{"compound": "cubic Co4FeNi3", "space_group": "Im-3m, #229", "method": "DFT-PBEsol", "lowest zone-centre optic mode frequency (negative when imaginary) [cm^-1]": -156.4}
{"compound": "cubic LiYPtSi", "space_group": "F-43m, #216", "method": "MACE-MPA-0 (machine-learned potential)", "lowest zone-centre optic mode frequency (negative when imaginary) [cm^-1]": 139.2}
{"compound": "Pt2CuGa", "space_group": "Pmmm", "method": "DFT-PBEsol", "lowest zone-centre optic mode frequency (negative when imaginary) [cm^-1]": 75.14}
{"compound": "L10 iron platinum", "space_group": "P4/mmm, #123", "system": "P = 12 GPa", "method": "MEAM (force field)", "lowest zone-centre optic mode frequency (negative when imaginary) [cm^-1]": 195.3}
{"compound": "cubic WFeCoSi", "space_group": "F-43m, #216", "method": "optB88-vdW", "lowest zone-centre optic mode frequency (negative when imaginary) [cm^-1]": 174.9}
{"compound": "tetragonal TiWMo2Si8", "space_group": "P4/mmm, #123", "method": "DFT-PBEsol", "lowest zone-centre optic mode frequency (negative when imaginary) [cm^-1]": 110.7, "phonon-limited basal-plane resistivity at 300 K [uOhm cm]": 14.77, "phonon-limited resistivity along the c axis at 300 K [uOhm cm]": 130.6, "total EPC strength λ": 0.265, "electronic mean free path ℓ at 300 K [nm]": 17.46}
{"compound": "monoclinic Bi2Te2O7", "space_group": "C2/m, #12", "system": "-2% uniaxial deformation along [100]", "method": "DFT-r2SCAN", "lowest zone-centre optic mode frequency (negative when imaginary) [cm^-1]": -65.47, "mean high-frequency relative permittivity": 4.669, "polarization-averaged long-wavelength refractive index": 2.161}
{"compound": "WV2TaC4", "space_group": "Pmm2", "method": "PET-OMAD-S (machine-learned potential)", "lowest zone-centre optic mode frequency (negative when imaginary) [cm^-1]": 68.59}
{"compound": "beta-BaHfP2O8", "system": "(0001) biaxial strain, ε∥ = +1.5%, ε⊥ = 0", "method": "DFT-r2SCAN", "lowest zone-centre optic mode frequency (negative when imaginary) [cm^-1]": 33.61, "mean high-frequency relative permittivity": 2.832, "polarization-averaged long-wavelength refractive index": 1.683, "birefringence Δn (ne − no)": -0.014}
{"compound": "cubic MnSn4", "space_group": "Im-3m, #229", "method": "DFT-r2SCAN", "lowest zone-centre optic mode frequency (negative when imaginary) [cm^-1]": 15.91}
{"compound": "WC-type zirconium monotelluride", "system": "-1.5% uniaxial deformation along [11-20]", "method": "CHGNet 0.3.0 (machine-learned potential)", "remark": "doubtful: it relaxed to a cell whose proportions differ from the given one's by over 8%", "lowest zone-centre optic mode frequency (negative when imaginary) [cm^-1]": 114.7}
{"compound": "monoclinic Zn6Se5O", "space_group": "Pm, #6", "system": "using the Zn6S5O cell parameters", "method": "DFT-r2SCAN", "lowest zone-centre optic mode frequency (negative when imaginary) [cm^-1]": 27.45}
{"compound": "tetragonal RuNi2Si3", "space_group": "P4/mmm, #123", "method": "DFT-PBEsol", "lowest zone-centre optic mode frequency (negative when imaginary) [cm^-1]": 97.88}
{"compound": "tetragonal BaLaS2F", "space_group": "P4/nmm, #129", "system": "(100) in-plane biaxial strain of -0.5%", "method": "revPBE0", "lowest zone-centre optic mode frequency (negative when imaginary) [cm^-1]": 16.00}
{"compound": "tetragonal Ta2MoCo", "space_group": "P4/mmm, #123", "method": "PET-OMat-S (machine-learned potential)", "lowest zone-centre optic mode frequency (negative when imaginary) [cm^-1]": 82.32}
{"compound": "Ta3Mo", "space_group": "Immm", "system": "on the lattice of Zr3Mo", "method": "HSE03", "lowest zone-centre optic mode frequency (negative when imaginary) [cm^-1]": 81.86}
{"compound": "tetragonal CaMgS2", "space_group": "P4/mmm, #123", "method": "PET-OMAD-S (machine-learned potential)", "lowest zone-centre optic mode frequency (negative when imaginary) [cm^-1]": 112.7}
{"compound": "monoclinic ordered Ga0.5Al0.5BP2", "space_group": "Pm, #6", "method": "DFT-r2SCAN", "lowest zone-centre optic mode frequency (negative when imaginary) [cm^-1]": 97.56}
{"compound": "orthorhombic LiGaSSe", "space_group": "I2_12_12_1, #24", "system": "(010) biaxial strain, ε∥ = -3%, ε⊥ = 0", "method": "SevenNet-0 (machine-learned potential)", "lowest zone-centre optic mode frequency (negative when imaginary) [cm^-1]": 77.46}
{"compound": "monoclinic ordered HgTeSe1.5S0.5", "space_group": "Cm, #8", "system": "(001) biaxial strain, ε∥ = +1.5%, ε⊥ = 0", "method": "rVV10", "lowest zone-centre optic mode frequency (negative when imaginary) [cm^-1]": -48.97}
{"compound": "tetragonal germanium ditelluride", "space_group": "I4/mmm, #139", "system": "using the SnTe2 cell parameters", "method": "rVV10", "lowest zone-centre optic mode frequency (negative when imaginary) [cm^-1]": -93.09}
{"compound": "monoclinic Ag3TiF7", "space_group": "Cm, #8", "method": "DFT-r2SCAN", "lowest zone-centre optic mode frequency (negative when imaginary) [cm^-1]": 34.00, "mean high-frequency relative permittivity": 3.365, "polarization-averaged long-wavelength refractive index": 1.834}
{"compound": "orthorhombic In5Ge", "space_group": "Cmmm, #65", "method": "MACE-MPA-0 (machine-learned potential)", "remark": "doubtful: it relaxed to a cell whose proportions differ from the given one's by over 8%", "lowest zone-centre optic mode frequency (negative when imaginary) [cm^-1]": 11.54}
{"compound": "orthorhombic Ag2PbSe2Te", "space_group": "Cmc2_1, #36", "method": "PET-OMat-S (machine-learned potential)", "lowest zone-centre optic mode frequency (negative when imaginary) [cm^-1]": 21.87}
{"compound": "rhombohedral Ga4Al3As7", "space_group": "R3m, #160", "method": "DFT-r2SCAN", "lowest zone-centre optic mode frequency (negative when imaginary) [cm^-1]": 38.15, "orientation-averaged phonon thermal conductivity at 300 K [W/m-K]": 34.12, "κph(300 K) perpendicular to the c axis [W/m-K]": 39.48, "κL,c(300 K) [W/m-K]": 23.40, "isotopically pure lattice thermal conductivity κ_pure at 300 K, averaged over x, y and z [W/m-K]": 34.61}
{"compound": "tetragonal CsCuC2", "space_group": "P4/mmm, #123", "method": "DFT (LDA)", "lowest zone-centre optic mode frequency (negative when imaginary) [cm^-1]": 20.99}
{"compound": "cubic CuSnBi", "space_group": "F-43m, #216", "system": "P = 1.5 GPa", "method": "PET-OMAD-S (machine-learned potential)", "lowest zone-centre optic mode frequency (negative when imaginary) [cm^-1]": 92.28}
{"compound": "orthorhombic Y2NiAg", "space_group": "Amm2, #38", "system": "+2.25% [001]/[100] shear strain", "method": "DFT-r2SCAN", "lowest zone-centre optic mode frequency (negative when imaginary) [cm^-1]": 96.12}
{"compound": "Nb10SnPb", "space_group": "C2/m", "system": "-1.5% uniaxial strain along [100]", "method": "DFT-PBEsol", "lowest zone-centre optic mode frequency (negative when imaginary) [cm^-1]": 62.48}
{"compound": "Y3AlN4", "space_group": "R3m", "system": "on the lattice of In3AlN4", "method": "MACE-MPA-0 (machine-learned potential)", "lowest zone-centre optic mode frequency (negative when imaginary) [cm^-1]": -34.19}
{"compound": "tetragonal ordered Ga0.2Al0.8As", "space_group": "I-4m2, #119", "method": "PET-OMAD-S+D3(BJ) (machine-learned potential)", "lowest zone-centre optic mode frequency (negative when imaginary) [cm^-1]": 61.56, "orientation-averaged phonon thermal conductivity at 300 K [W/m-K]": 33.65, "κph(300 K) perpendicular to the c axis [W/m-K]": 38.19, "isotopically pure lattice thermal conductivity κ_pure at 300 K, averaged over x, y and z [W/m-K]": 33.82}
{"compound": "hexagonal V2Pt3Ir3", "space_group": "P-6m2, #187", "method": "DFT-PBEsol", "lowest zone-centre optic mode frequency (negative when imaginary) [cm^-1]": 68.70, "phonon-limited basal-plane resistivity at 300 K [uOhm cm]": 37.07, "phonon-limited resistivity along the c axis at 300 K [uOhm cm]": 26.08, "total EPC strength λ": 0.400, "electronic mean free path ℓ at 300 K [nm]": 4.119}